r²SCAN on HSE06 geometries gives a vacancy–vacancy defect pair (Va_C–Va_C) in 3C-silicon carbide (F-43m) (3C polytype, charge +1, spin 1/2, about Cs symmetry, nucleus: C with 4 Si at 1.87 to 1.90 Å, 1.87 Å from the atom with the most spin, mean of 2 alike, the lower in isotropic coupling's size of 2 such) (remark: in a test radical the isotropic part was over 25% off the all-electron value) an A_iso(¹³C) of 13.0 MHz and a ¹³C anisotropic hyperfine parameter b (A∥ = a + 2b) of 2.07 MHz.